Computed values

[RPBE] PbSnSeTe [R3m], neutral Pb vacancy, 28-atom cell: computed largest energy gap near the Fermi level = 0.574 eV, computed energy separation between the highest filled and lowest empty states = 0.000 eV